Relaxed structures from a DFT study of W on Al's site in GaAl3P4 (P-43m)

They can include metastable forms and reference structures, such as a clean host or a free molecule. Learned potentials proposed many of the starting structures, and made any amorphous part.

A periodic cell (Al17Ga6P24W, charge +3), relaxed in HSE06:
48
Lattice="-5.4726 -5.4726 5.4726 -5.4726 5.4726 5.4726 -5.4726 0 -10.9453" pbc="T T T"
P -6.789 1.408 -6.873
Al -8.176 -2.662 -5.513
Ga -5.363 -0.054 -5.409
Al -8.242 2.812 -5.433
P -9.639 -4.059 -4.066
P -12.274 -1.389 -4.075
P -6.832 -1.37 -4.105
P -9.566 1.375 -4.109
Al -8.161 0.039 -2.79
W -10.949 -2.719 -2.73
Al -13.733 0.04 -2.683
Al -2.736 -0.016 -2.737
Al -10.945 2.743 -2.738
Al -5.478 2.731 -2.704
P -9.62 -1.385 -1.392
P -4.094 -1.374 -1.372
P -12.327 1.381 -1.365
P -6.846 1.351 -1.358
P -9.569 4.079 -1.37
Al -8.161 -2.796 0.033
Ga -5.471 -0.023 -0.015
Al -8.193 2.721 0.01
Ga -11.02 0.064 0.068
P -9.574 -4.083 1.389
P -12.321 -1.361 1.395
P -6.844 -1.367 1.355
P -9.553 1.353 1.369
P -4.13 1.372 1.373
P -6.851 4.1 1.37
Al -5.47 -2.741 2.704
Al -8.21 -0.032 2.736
Al -2.767 -0.021 2.656
Al -10.914 2.729 2.735
Al -5.507 2.728 2.736
Al -13.652 -0.02 2.817
P -6.847 -4.082 4.085
P -9.576 -1.368 4.116
P -4.099 -1.363 4.083
P -12.29 1.375 4.099
P -6.868 1.352 4.105
P -4.12 4.102 4.104
Al -8.261 -2.796 5.439
Ga -5.401 0.063 5.403
Ga -5.583 5.418 5.406
Ga -10.95 -0.021 5.483
Al -8.228 2.72 5.463
P -9.576 1.351 6.832
P -6.849 4.08 6.841

A periodic cell (Al17Ga6P24W, charge +2, atomic moments summing to 0.9 μB), relaxed in HSE06 with forces of up to 0.20 eV/Å left:
48
Lattice="-5.4726 -5.4726 5.4726 -5.4726 5.4726 5.4726 -5.4726 0 -10.9453" pbc="T T T"
P -6.782 1.361 -6.872
Al -8.195 -2.696 -5.492
Al -8.22 2.783 -5.462
Ga -5.404 -0.038 -5.437
P -9.646 -4.106 -4.071
P -12.262 -1.365 -4.089
P -6.831 -1.384 -4.107
P -9.557 1.369 -4.118
Al -8.17 0.018 -2.783
W -10.95 -2.724 -2.735
Al -13.716 0.018 -2.696
Al -2.736 -0.007 -2.741
Al -10.939 2.737 -2.744
Al -5.469 2.728 -2.711
P -9.627 -1.365 -1.392
P -4.094 -1.376 -1.376
P -12.325 1.378 -1.367
P -6.847 1.351 -1.367
P -9.57 4.082 -1.37
Al -8.183 -2.785 0.01
Ga -10.993 0.039 0.043
Ga -5.468 -0.019 -0.017
Al -8.198 2.722 0.004
P -6.849 -1.372 1.348
P -9.574 -4.092 1.379
P -12.312 -1.374 1.384
P -9.564 1.357 1.367
P -4.119 1.367 1.367
P -6.848 4.099 1.366
Al -5.47 -2.744 2.704
Al -8.207 -0.02 2.731
Al -2.756 -0.021 2.675
Al -10.921 2.727 2.736
Al -5.499 2.724 2.727
Al -13.66 -0.022 2.787
P -6.839 -4.094 4.083
P -9.563 -1.37 4.116
P -4.098 -1.376 4.085
P -12.299 1.367 4.094
P -6.855 1.356 4.101
P -4.118 4.089 4.095
Ga -5.421 0.036 5.418
Ga -5.538 5.436 5.43
Al -8.231 -2.787 5.451
Ga -10.947 -0.017 5.477
Al -8.219 2.723 5.464
P -9.568 1.349 6.834
P -6.844 4.081 6.837

A periodic cell (Al17Ga6P24W, charge +1, atomic moments summing to 1.7 μB), relaxed in HSE06 with forces of up to 0.13 eV/Å left:
48
Lattice="-5.4726 -5.4726 5.4726 -5.4726 5.4726 5.4726 -5.4726 0 -10.9453" pbc="T T T"
P -6.834 1.371 -6.844
Al -8.2 -2.708 -5.485
Ga -5.436 -0.019 -5.455
Al -8.221 2.764 -5.459
P -9.592 -4.098 -4.097
P -12.305 -1.37 -4.099
P -6.839 -1.369 -4.102
P -9.573 1.375 -4.106
Al -8.193 0.018 -2.76
W -10.948 -2.731 -2.731
Al -13.7 0.018 -2.715
Al -2.737 -0.005 -2.737
Al -10.947 2.737 -2.736
Al -5.472 2.734 -2.727
P -9.587 -1.368 -1.372
P -4.099 -1.375 -1.37
P -12.323 1.378 -1.366
P -6.846 1.366 -1.369
P -9.574 4.092 -1.372
Al -8.195 -2.762 0.012
Ga -10.973 0.026 0.024
Ga -5.474 -0.009 -0.009
Ga -0.038 -0.018 -0.021
Al -8.208 2.729 0.002
P -9.575 -4.099 1.377
P -12.316 -1.367 1.378
P -6.847 -1.371 1.363
P -9.571 1.366 1.375
P -4.112 1.365 1.367
P -6.848 4.098 1.369
Al -5.477 -2.738 2.726
Al -8.21 -0.012 2.736
Al -2.748 -0.01 2.709
Al -10.939 2.734 2.74
Al -5.481 2.734 2.731
Al -13.673 -0.008 2.764
P -6.846 -4.098 4.097
P -9.574 -1.371 4.107
P -4.106 -1.369 4.097
P -12.307 1.366 4.105
P -6.849 1.367 4.098
P -4.108 4.102 4.101
Ga -5.449 0.025 5.447
Al -8.226 -2.76 5.461
Ga -10.946 -0.009 5.479
Al -8.212 2.729 5.471
P -9.576 1.366 6.842
P -6.846 4.094 6.844

A periodic cell (Al17Ga6P24W, atomic moments summing to 0.8 μB), relaxed in HSE06 with forces of up to 0.11 eV/Å left:
48
Lattice="-5.4726 -5.4726 5.4726 -5.4726 5.4726 5.4726 -5.4726 0 -10.9453" pbc="T T T"
P -6.828 1.364 -6.856
Al -8.211 -2.731 -5.479
Ga -5.477 -0.021 -5.465
Al -8.205 2.743 -5.476
P -9.595 -4.106 -4.096
P -12.299 -1.38 -4.098
P -6.845 -1.389 -4.092
P -9.568 1.373 -4.114
P -4.101 1.361 -4.107
Al -8.202 0.006 -2.752
W -10.944 -2.736 -2.734
Al -5.474 -2.743 -2.723
Al -13.68 0.005 -2.73
Al -2.733 0 -2.739
Al -10.942 2.73 -2.743
Al -5.465 2.73 -2.739
P -9.586 -1.375 -1.382
P -4.096 -1.374 -1.37
P -12.315 1.376 -1.368
P -6.843 1.369 -1.375
P -9.578 4.091 -1.37
Al -8.209 -2.754 -0.002
Ga -10.943 0.008 0.006
Ga -5.474 -0.007 -0.01
Al -8.212 2.729 -0.003
P -12.307 -1.375 1.37
P -6.848 -1.374 1.361
P -9.578 1.375 1.38
P -4.1 1.357 1.361
P -6.845 4.101 1.36
Al -5.476 -2.74 2.729
Al -13.682 -0.016 2.739
Al -8.209 -0.004 2.731
Al -2.74 -0.016 2.725
Al -5.474 2.73 2.715
P -6.837 -4.109 4.1
P -9.568 -1.375 4.101
P -4.11 -1.376 4.1
P -12.318 1.354 4.103
P -6.842 1.374 4.085
P -4.098 4.083 4.079
Al -8.207 -2.753 5.466
Ga -10.94 -0.005 5.472
Ga -5.474 0.01 5.458
Al -8.204 2.73 5.47
Ga -5.466 5.449 5.455
P -9.571 1.367 6.842
P -6.839 4.092 6.838

A periodic cell (Al17Ga6P24W, charge -1), relaxed in HSE06 with forces of up to 0.12 eV/Å left:
48
Lattice="-5.4726 -5.4726 5.4726 -5.4726 5.4726 5.4726 -5.4726 0 -10.9453" pbc="T T T"
Al -8.213 -0.016 -8.198
P -6.845 1.373 -6.858
Al -8.219 -2.753 -5.486
Ga -5.51 -0.019 -5.484
Al -8.219 2.719 -5.481
Ga -10.929 5.455 -5.481
P -9.597 -4.095 -4.104
P -12.304 -1.396 -4.089
P -6.863 -1.389 -4.094
P -9.591 1.366 -4.11
P -4.112 1.352 -4.117
Al -5.477 2.73 -2.76
W -10.955 -2.757 -2.74
Al -5.495 -2.745 -2.729
Al -8.228 -0.003 -2.737
Al -2.747 -0.002 -2.745
Al -10.955 2.726 -2.746
P -6.866 -4.121 -1.374
P -9.605 -1.392 -1.401
P -4.113 -1.377 -1.372
P -12.319 1.366 -1.384
P -6.846 1.373 -1.385
P -9.587 4.091 -1.379
Al -8.234 -2.736 -0.014
Ga -10.939 -0.007 -0.016
Ga -5.489 -0.007 -0.007
Al -8.224 2.728 -0.013
P -12.32 -1.38 1.355
P -6.86 -1.383 1.366
P -4.103 1.348 1.354
P -9.59 1.376 1.376
P -6.852 4.098 1.354
Al -5.491 -2.743 2.739
Al -13.701 -0.015 2.707
Al -8.221 -0.003 2.728
Al -5.474 2.725 2.708
P -6.855 -4.118 4.1
P -9.581 -1.385 4.089
P -4.122 -1.381 4.1
P -6.851 1.377 4.079
P -4.108 4.082 4.074
Al -8.205 -2.735 5.471
Ga -10.953 -0.004 5.456
Ga -5.5 -0.007 5.469
Al -8.216 2.728 5.471
P -9.593 1.368 6.84
P -6.852 4.092 6.834
Al -8.209 -0.007 8.191

A periodic cell (Al17Ga6P24W, charge -3), relaxed in HSE06 with forces of up to 0.11 eV/Å left:
48
Lattice="-5.4726 -5.4726 5.4726 -5.4726 5.4726 5.4726 -5.4726 0 -10.9453" pbc="T T T"
Al -8.217 -0.017 -8.182
P -9.581 -1.395 -6.827
P -6.881 1.369 -6.834
Al -8.192 -2.735 -5.467
Ga -5.5 -0.023 -5.493
Al -8.217 2.737 -5.5
Ga -10.97 -0.049 -5.425
P -9.525 -4.086 -4.112
P -6.831 -1.39 -4.081
P -9.57 1.365 -4.104
P -12.283 -1.442 -4.045
Al -13.64 -0.034 -2.756
W -10.955 -2.841 -2.74
Al -8.236 -0.035 -2.733
Al -2.731 0.019 -2.748
Al -10.944 2.714 -2.743
P -9.594 -1.448 -1.455
P -4.091 -1.359 -1.365
P -12.305 1.358 -1.379
P -6.844 1.387 -1.4
P -9.561 4.1 -1.387
Ga -10.897 -0.057 -0.062
Al -8.206 -2.718 -0.035
Ga -16.378 -0.003 0.014
Ga -5.482 0.028 -0.011
Al -8.209 2.737 -0.01
P -9.564 -4.111 1.337
P -12.297 -1.398 1.337
P -6.834 4.118 1.347
P -6.845 -1.364 1.371
P -1.373 -1.369 1.374
P -9.587 1.379 1.361
P -4.1 1.353 1.368
Al -10.919 -2.738 2.718
Al -5.477 -2.746 2.736
Al -13.661 -0.023 2.691
Al -8.197 0.049 2.723
Al -10.928 2.729 2.749
Al -5.474 2.728 2.71
P -6.846 -4.108 4.111
P -9.547 -1.36 4.081
P -12.309 1.355 4.091
P -6.813 1.377 4.092
P -4.111 4.092 4.073
Al -8.197 -2.724 5.494
Ga -10.92 0.027 5.458
Al -8.188 2.732 5.466
P -9.557 1.38 6.848

A periodic cell (Al17Ga6P24W, charge -2, atomic moments summing to 0.4 μB), relaxed in HSE06 with forces of up to 0.11 eV/Å left:
48
Lattice="-5.4726 -5.4726 5.4726 -5.4726 5.4726 5.4726 -5.4726 0 -10.9453" pbc="T T T"
Al -8.228 -0.015 -8.186
P -6.876 1.372 -6.849
Al -8.214 -2.749 -5.474
Ga -5.518 -0.017 -5.49
Al -8.225 2.723 -5.493
P -9.565 -4.087 -4.109
P -12.304 -1.419 -4.066
P -6.852 -1.393 -4.088
P -9.59 1.367 -4.105
P -4.109 1.358 -4.126
Al -5.476 2.731 -2.76
W -10.962 -2.798 -2.742
Al -5.483 -2.746 -2.728
Al -8.244 -0.025 -2.737
Al -2.747 0.007 -2.748
Al -10.959 2.721 -2.748
P -9.607 -1.422 -1.428
P -4.112 -1.366 -1.37
P -12.319 1.365 -1.385
P -6.858 1.378 -1.393
P -9.584 4.099 -1.385
Al -8.229 -2.723 -0.026
Ga -16.393 -0.007 0.003
Ga -10.926 -0.035 -0.046
Ga -5.497 0.008 -0.009
Al -8.227 2.736 -0.014
P -12.317 -1.389 1.344
P -6.861 -1.374 1.371
P -1.386 -1.369 1.367
P -9.594 1.377 1.366
P -4.111 1.351 1.357
P -6.85 4.107 1.351
Al -5.493 -2.745 2.741
Al -13.689 -0.016 2.695
Al -8.218 0.021 2.728
Al -5.481 2.726 2.712
P -6.862 -4.115 4.106
P -9.577 -1.375 4.083
P -4.124 -1.391 4.11
P -12.331 1.353 4.096
P -6.843 1.378 4.089
P -4.118 4.084 4.073
Al -8.209 -2.724 5.483
Ga -10.943 0.01 5.457
Ga -5.507 -0.032 5.499
Al -8.212 2.734 5.471
P -9.584 1.375 6.846
Al -8.194 -0.025 8.19

A periodic cell (Al17Ga6P24W, charge -1, atomic moments summing to 1.3 μB), relaxed in HSE06:
48
Lattice="-5.4726 -5.4726 5.4726 -5.4726 5.4726 5.4726 -5.4726 0 -10.9453" pbc="T T T"
P -6.846 -1.363 -9.567
P -9.587 -1.381 -6.825
P -6.887 1.379 -6.845
Al -8.196 -2.733 -5.464
Ga -5.5 0.001 -5.486
Al -8.225 2.74 -5.481
Ga -10.967 -0.018 -5.445
P -9.538 -4.088 -4.096
P -12.327 -1.396 -4.068
P -6.832 -1.38 -4.087
P -9.577 1.374 -4.1
P -4.104 1.366 -4.113
W -10.951 -2.77 -2.733
Al -13.681 -0.006 -2.73
Al -8.211 -0.006 -2.743
Al -2.738 0.01 -2.737
Al -10.948 2.727 -2.737
P -9.563 -1.398 -1.406
P -4.103 -1.361 -1.363
P -12.315 1.374 -1.372
P -6.845 1.384 -1.383
P -9.577 4.107 -1.377
Al -8.209 -2.739 -0.012
Ga -16.394 0.006 0.014
Ga -10.921 -0.018 -0.03
Ga -5.488 0.008 -0.005
Al -8.216 2.745 -0.007
P -12.306 -1.378 1.351
P -6.853 -1.366 1.373
P -9.579 1.378 1.369
P -4.114 1.362 1.369
P -6.843 4.112 1.363
Al -10.939 -2.731 2.725
Al -5.482 -2.732 2.747
Al -13.664 -0.01 2.724
Al -8.21 0.018 2.736
Al -2.759 -0.009 2.749
Al -10.938 2.734 2.746
Al -5.482 2.735 2.728
P -6.848 -4.105 4.111
P -9.567 -1.367 4.099
P -12.308 1.362 4.104
P -6.84 1.377 4.104
P -4.118 4.095 4.089
Al -8.212 -2.738 5.486
Ga -10.933 0.008 5.474
Al -8.204 2.744 5.481
P -9.575 1.383 6.854

A periodic cell (Al17Ga6P24W, atomic moments summing to 2.2 μB), relaxed in HSE06:
48
Lattice="-5.4726 -5.4726 5.4726 -5.4726 5.4726 5.4726 -5.4726 0 -10.9453" pbc="T T T"
P -6.849 -1.36 -9.563
P -9.586 -1.383 -6.827
P -6.916 1.375 -6.824
Al -8.173 -2.722 -5.484
Ga -10.951 -0.019 -5.451
Ga -5.463 0.01 -5.485
Al -8.248 2.752 -5.459
P -9.512 -4.09 -4.113
P -6.82 -1.365 -4.107
P -9.586 1.367 -4.093
Al -8.19 0.005 -2.756
W -10.953 -2.781 -2.731
Al -2.738 -0.001 -2.737
Al -10.946 2.735 -2.737
P -9.544 -1.389 -1.404
P -4.105 -1.367 -1.365
P -12.306 1.369 -1.379
P -6.842 1.38 -1.382
P -9.571 4.111 -1.383
Al -8.19 -2.747 -0.005
Ga -10.94 -0.018 -0.026
Ga -5.486 0.003 -0.005
Al -8.21 2.742 -0.008
P -9.567 -4.1 1.364
P -12.306 -1.381 1.355
P -6.848 -1.369 1.371
P -9.572 1.361 1.353
P -4.125 1.37 1.374
P -6.843 4.107 1.365
Al -10.936 -2.733 2.73
Al -5.484 -2.735 2.743
Al -13.648 -0.008 2.736
Al -8.209 0.006 2.735
Al -2.773 -0.009 2.736
Al -10.928 2.734 2.728
Al -5.494 2.733 2.744
P -6.854 -4.1 4.108
P -9.57 -1.367 4.101
P -12.296 1.37 4.098
P -6.848 1.361 4.12
P -4.13 4.107 4.107
Ga -5.484 -5.459 5.485
Al -8.23 -2.746 5.478
Ga -10.936 0.003 5.475
Al -8.209 2.742 5.482
P -6.876 -1.386 6.874
P -9.579 1.379 6.853
Al -8.23 0.006 8.229

A periodic cell (Al17Ga6P24W, charge +3), relaxed in DD-RSH-CAM:
48
Lattice="-5.4726 -5.4726 5.4726 -5.4726 5.4726 5.4726 -5.4726 0 -10.9453" pbc="T T T"
P -6.792 1.405 -6.872
Al -8.171 -2.665 -5.512
Ga -10.892 0.039 -5.523
Ga -5.366 -0.022 -5.37
Al -8.249 2.81 -5.432
P -9.643 -4.065 -4.071
P -12.286 -1.41 -4.063
P -6.835 -1.373 -4.095
P -9.568 1.374 -4.105
Al -8.163 0.04 -2.789
W -10.948 -2.732 -2.731
Al -13.729 0.041 -2.681
Al -2.738 -0.03 -2.739
Al -5.482 2.74 -2.697
Al -10.944 2.752 -2.738
P -9.607 -1.405 -1.402
P -4.095 -1.38 -1.371
P -12.324 1.381 -1.367
P -6.853 1.357 -1.362
P -9.581 4.087 -1.354
Ga -0.121 -0.025 -0.121
Al -8.151 -2.797 0.037
Ga -5.467 -0.006 -0.009
Al -8.199 2.723 0.01
Ga -11.001 0.043 0.053
P -9.559 -4.064 1.413
P -12.328 -1.365 1.396
P -6.843 -1.365 1.356
P -9.549 1.35 1.371
P -4.119 1.374 1.385
P -6.849 4.093 1.37
Al -5.463 -2.731 2.696
Al -8.209 -0.035 2.737
Al -2.758 -0.034 2.653
Al -10.912 2.725 2.735
Al -5.508 2.722 2.737
Al -13.661 -0.031 2.82
P -6.868 -4.059 4.053
P -9.576 -1.366 4.116
P -4.093 -1.369 4.084
P -6.869 1.347 4.105
P -12.299 1.376 4.09
P -4.116 4.098 4.093
Al -8.27 -2.796 5.438
Ga -10.95 -0.006 5.48
Al -8.22 2.721 5.463
P -9.566 1.357 6.837
P -6.837 4.087 6.824

A periodic cell (Al17Ga6P24W, charge +2, atomic moments summing to 0.9 μB), relaxed in DD-RSH-CAM with forces of up to 0.13 eV/Å left:
48
Lattice="-5.4726 -5.4726 5.4726 -5.4726 5.4726 5.4726 -5.4726 0 -10.9453" pbc="T T T"
P -6.819 1.359 -6.89
Al -8.181 -2.687 -5.506
Ga -5.441 -0.023 -5.459
Al -8.233 2.784 -5.453
P -9.601 -4.107 -4.059
P -12.296 -1.373 -4.07
P -6.838 -1.38 -4.103
P -9.571 1.367 -4.117
P -4.104 1.369 -4.098
Al -8.163 0.036 -2.788
W -10.946 -2.732 -2.735
Al -2.733 -0.013 -2.742
Al -10.946 2.74 -2.74
Al -5.462 2.725 -2.719
P -9.59 -1.37 -1.41
P -4.094 -1.374 -1.38
P -12.318 1.366 -1.362
P -6.845 1.364 -1.37
P -9.572 4.081 -1.373
Al -8.176 -2.794 0.022
Ga -10.97 0.006 0.032
Ga -5.463 -0.004 -0.008
Al -8.199 2.728 0.005
P -12.315 -1.386 1.386
P -6.851 -1.37 1.352
P -9.554 1.354 1.363
P -4.117 1.378 1.38
P -6.845 4.097 1.368
Al -5.482 -2.747 2.707
Al -8.208 -0.023 2.732
Al -2.771 -0.037 2.67
Al -10.913 2.73 2.724
Al -5.498 2.733 2.74
Al -13.645 -0.033 2.797
P -6.84 -4.1 4.089
P -9.566 -1.371 4.11
P -4.108 -1.387 4.084
P -12.297 1.379 4.086
P -6.858 1.353 4.097
P -4.107 4.098 4.098
Al -8.241 -2.793 5.44
Ga -5.447 0.01 5.436
Ga -10.948 -0.001 5.473
Al -8.215 2.728 5.455
Ga -5.504 5.455 5.453
P -9.568 1.368 6.834
P -6.845 4.081 6.835
Al -8.251 0.034 8.25

A periodic cell (Al17Ga6P24W, charge +1, atomic moments summing to 1.7 μB), relaxed in DD-RSH-CAM:
48
Lattice="-5.4726 -5.4726 5.4726 -5.4726 5.4726 5.4726 -5.4726 0 -10.9453" pbc="T T T"
P -6.854 1.376 -6.852
Al -8.193 -2.706 -5.489
Ga -10.933 0.014 -5.482
Ga -5.452 -0.004 -5.469
Al -8.229 2.766 -5.456
P -9.572 -4.092 -4.088
P -12.322 -1.38 -4.094
P -6.84 -1.368 -4.104
P -9.572 1.375 -4.1
Al -8.189 0.02 -2.762
W -10.949 -2.734 -2.732
Al -13.704 0.019 -2.712
Al -2.737 -0.009 -2.737
Al -10.947 2.739 -2.736
Al -5.473 2.734 -2.728
P -9.571 -1.379 -1.378
P -4.1 -1.376 -1.372
P -12.322 1.377 -1.371
P -6.852 1.372 -1.371
P -9.573 4.094 -1.375
Al -8.19 -2.768 0.016
Ga -10.958 0.015 0.009
Ga -5.48 -0.005 -0.006
Ga -0.022 -0.004 -0.005
Al -8.21 2.734 0.003
P -9.574 -4.099 1.379
P -12.315 -1.371 1.374
P -6.851 -1.376 1.37
P -9.566 1.366 1.374
P -4.116 1.37 1.371
P -6.847 4.097 1.372
Al -5.476 -2.739 2.727
Al -8.21 -0.011 2.736
Al -2.758 -0.014 2.704
Al -10.937 2.736 2.734
Al -5.484 2.735 2.738
Al -13.663 -0.013 2.768
P -6.846 -4.099 4.094
P -9.57 -1.377 4.102
P -4.107 -1.372 4.1
P -12.303 1.37 4.102
P -6.852 1.364 4.1
P -4.109 4.105 4.104
Al -8.23 -2.767 5.456
Ga -10.94 -0.005 5.477
Al -8.21 2.734 5.468
P -9.569 1.373 6.843
P -6.847 4.094 6.847

A periodic cell (Al17Ga6P24W, atomic moments summing to 0.9 μB), relaxed in DD-RSH-CAM:
48
Lattice="-5.4726 -5.4726 5.4726 -5.4726 5.4726 5.4726 -5.4726 0 -10.9453" pbc="T T T"
P -6.835 1.369 -6.86
Al -8.202 -2.73 -5.482
Ga -5.471 -0.005 -5.47
Al -8.213 2.742 -5.477
P -9.581 -4.101 -4.091
P -12.304 -1.388 -4.095
P -6.842 -1.385 -4.096
P -9.563 1.372 -4.104
W -10.944 -2.743 -2.737
Al -8.199 0.001 -2.748
Al -2.734 -0.005 -2.741
Al -10.943 2.73 -2.741
Al -5.468 2.732 -2.74
P -9.585 -1.384 -1.384
P -4.096 -1.378 -1.374
P -12.322 1.372 -1.378
P -6.843 1.37 -1.378
P -9.573 4.09 -1.376
Al -8.204 -2.754 -0.003
Ga -10.941 0.01 0.001
Ga -5.473 -0.003 -0.005
Al -8.212 2.729 -0.005
P -9.568 -4.104 1.371
P -12.309 -1.381 1.363
P -6.849 -1.38 1.365
P -9.569 1.376 1.382
P -4.097 1.36 1.366
P -6.847 4.092 1.366
Al -5.473 -2.74 2.73
Al -13.674 -0.02 2.737
Al -8.207 -0.009 2.731
Al -2.742 -0.019 2.727
Al -10.945 2.731 2.743
Al -5.471 2.73 2.721
P -6.845 -4.104 4.092
P -9.568 -1.379 4.098
P -4.108 -1.379 4.103
P -12.317 1.358 4.098
P -6.845 1.373 4.083
P -4.104 4.091 4.087
Al -8.21 -2.753 5.463
Ga -10.944 -0.003 5.472
Ga -5.475 0.009 5.469
Al -8.204 2.73 5.466
Ga -5.474 5.469 5.467
P -9.57 1.371 6.841
P -6.844 4.088 6.842
Al -8.215 0 8.21

A periodic cell (Al17Ga6P24W, charge -1), relaxed in DD-RSH-CAM:
48
Lattice="-5.4726 -5.4726 5.4726 -5.4726 5.4726 5.4726 -5.4726 0 -10.9453" pbc="T T T"
Al -8.214 -0.02 -8.201
P -6.848 1.372 -6.864
Al -8.219 -2.752 -5.487
Ga -5.486 -0.002 -5.478
Al -8.22 2.718 -5.485
P -9.589 -4.092 -4.095
P -12.314 -1.396 -4.095
P -6.859 -1.386 -4.102
P -9.582 1.371 -4.102
P -4.099 1.365 -4.103
Al -5.484 2.728 -2.755
W -10.96 -2.751 -2.746
Al -5.5 -2.747 -2.736
Al -8.226 -0.01 -2.739
Al -2.747 -0.01 -2.745
Al -10.961 2.724 -2.746
P -6.866 -4.119 -1.378
P -9.603 -1.397 -1.4
P -4.113 -1.387 -1.38
P -12.328 1.365 -1.386
P -6.851 1.367 -1.384
P -9.587 4.084 -1.383
Al -8.229 -2.735 -0.016
Ga -16.412 -0.003 -0.004
Ga -10.942 -0.003 -0.009
Ga -5.476 -0.002 -0.003
Al -8.224 2.727 -0.016
P -12.326 -1.386 1.358
P -6.86 -1.383 1.365
P -9.584 1.378 1.379
P -4.099 1.359 1.364
P -6.856 4.088 1.358
Al -5.493 -2.744 2.735
Al -13.7 -0.02 2.711
Al -8.221 -0.008 2.727
Al -5.477 2.726 2.717
P -6.865 -4.113 4.09
P -9.585 -1.386 4.084
P -4.118 -1.388 4.093
P -6.855 1.371 4.079
P -4.111 4.084 4.079
Al -8.212 -2.735 5.464
Ga -10.95 -0.001 5.464
Ga -5.484 -0.003 5.471
Al -8.216 2.727 5.465
P -9.587 1.374 6.841
P -6.857 4.086 6.834
Al -8.214 -0.01 8.191

A periodic cell (Al17Ga6P24W, charge -3), relaxed in DD-RSH-CAM:
48
Lattice="-5.4726 -5.4726 5.4726 -5.4726 5.4726 5.4726 -5.4726 0 -10.9453" pbc="T T T"
Al -8.213 -0.019 -8.179
P -9.576 -1.399 -6.831
P -6.876 1.374 -6.843
Al -8.192 -2.737 -5.468
Ga -5.481 -0.005 -5.48
Al -8.212 2.735 -5.502
Ga -10.954 -0.016 -5.448
P -9.528 -4.089 -4.117
P -12.272 -1.429 -4.058
P -6.833 -1.39 -4.085
P -9.559 1.368 -4.097
Al -13.64 -0.037 -2.764
W -10.945 -2.825 -2.741
Al -8.233 -0.042 -2.728
Al -2.729 0.013 -2.746
Al -10.939 2.718 -2.747
P -9.604 -1.429 -1.436
P -4.088 -1.375 -1.376
P -12.311 1.366 -1.393
P -6.839 1.375 -1.391
P -9.56 4.097 -1.385
Al -8.209 -2.714 -0.039
Ga -16.402 -0.001 0.002
Ga -10.923 -0.024 -0.035
Ga -5.469 0.009 -0.004
Al -8.205 2.732 -0.016
P -12.307 -1.401 1.345
P -9.551 -4.1 1.356
P -6.847 -1.374 1.374
P -1.38 -1.377 1.375
P -9.573 1.384 1.37
P -4.089 1.357 1.369
P -6.84 4.098 1.36
Al -5.472 -2.75 2.731
Al -10.928 -2.743 2.725
Al -13.668 -0.025 2.692
Al -8.199 0.037 2.725
Al -10.934 2.724 2.744
Al -5.463 2.723 2.714
P -6.855 -4.099 4.099
P -9.553 -1.368 4.079
P -12.316 1.357 4.086
P -6.824 1.383 4.08
P -4.102 4.09 4.072
Al -8.193 -2.716 5.494
Ga -10.94 0.009 5.461
Al -8.194 2.725 5.467
P -9.562 1.373 6.842

A periodic cell (Al17Ga6P24W, charge -2, atomic moments summing to 0.4 μB), relaxed in DD-RSH-CAM:
48
Lattice="-5.4726 -5.4726 5.4726 -5.4726 5.4726 5.4726 -5.4726 0 -10.9453" pbc="T T T"
Al -8.226 -0.019 -8.186
P -6.877 1.37 -6.848
Al -8.214 -2.75 -5.476
Ga -5.489 -0.005 -5.479
Al -8.225 2.722 -5.496
P -9.562 -4.088 -4.108
P -12.298 -1.413 -4.078
P -6.856 -1.389 -4.094
P -9.579 1.371 -4.095
Al -5.485 2.73 -2.754
W -10.964 -2.796 -2.743
Al -5.494 -2.746 -2.735
Al -8.243 -0.032 -2.731
Al -2.748 0 -2.746
Al -10.962 2.717 -2.747
P -6.864 -4.117 -1.38
P -9.617 -1.415 -1.419
P -4.11 -1.382 -1.379
P -12.33 1.365 -1.394
P -6.855 1.369 -1.387
P -9.581 4.091 -1.389
Al -8.231 -2.719 -0.031
Ga -16.408 -0.003 -0.001
Ga -10.938 -0.011 -0.025
Ga -5.476 0.003 -0.002
Al -8.225 2.732 -0.02
P -12.325 -1.393 1.347
P -9.57 -4.102 1.363
P -6.862 -1.378 1.368
P -1.392 -1.378 1.37
P -9.585 1.384 1.376
P -4.103 1.362 1.367
P -6.857 4.095 1.357
Al -5.493 -2.746 2.735
Al -13.691 -0.019 2.696
Al -8.219 0.012 2.726
Al -5.482 2.727 2.716
P -6.87 -4.109 4.095
P -9.58 -1.379 4.081
P -4.12 -1.396 4.104
P -6.852 1.377 4.08
P -4.116 4.084 4.072
Al -8.209 -2.72 5.479
Ga -10.95 0.005 5.463
Ga -5.487 -0.01 5.487
Al -8.213 2.731 5.468
P -9.583 1.376 6.843
Al -8.197 -0.031 8.181

A periodic cell (Al17Ga6P24W, charge -1, atomic moments summing to 1.4 μB), relaxed in DD-RSH-CAM:
48
Lattice="-5.4726 -5.4726 5.4726 -5.4726 5.4726 5.4726 -5.4726 0 -10.9453" pbc="T T T"
P -6.851 -1.369 -9.562
Al -8.226 -0.007 -8.188
P -9.582 -1.386 -6.827
P -6.884 1.38 -6.838
Al -8.194 -2.738 -5.467
Ga -5.484 -0.001 -5.476
Al -8.227 2.734 -5.479
P -9.541 -4.086 -4.103
P -12.317 -1.392 -4.074
P -6.837 -1.383 -4.085
P -9.574 1.372 -4.092
W -10.951 -2.774 -2.733
Al -5.47 -2.736 -2.725
Al -8.211 -0.01 -2.734
Al -2.738 0.009 -2.737
Al -10.948 2.725 -2.737
P -9.575 -1.392 -1.4
P -4.097 -1.368 -1.367
P -12.319 1.372 -1.38
P -6.841 1.383 -1.382
P -9.57 4.102 -1.382
Al -8.21 -2.73 -0.015
Ga -16.408 0.001 0.006
Ga -10.932 -0.002 -0.012
Ga -5.475 0.006 -0.001
Al -8.214 2.741 -0.009
P -9.567 -4.099 1.364
P -12.313 -1.384 1.355
P -6.849 -1.37 1.374
P -9.572 1.386 1.381
P -4.103 1.366 1.374
P -6.851 4.105 1.367
Al -10.94 -2.731 2.724
Al -5.482 -2.733 2.748
Al -13.669 -0.007 2.717
Al -8.209 0.01 2.736
Al -5.478 2.737 2.726
P -6.855 -4.1 4.108
P -9.57 -1.37 4.098
P -12.317 1.365 4.099
P -6.847 1.385 4.092
P -4.112 4.092 4.086
Al -8.21 -2.729 5.488
Ga -10.944 0.005 5.473
Ga -5.487 -0.002 5.484
Al -8.205 2.741 5.482
P -9.58 1.383 6.853
Al -8.209 -0.009 8.205
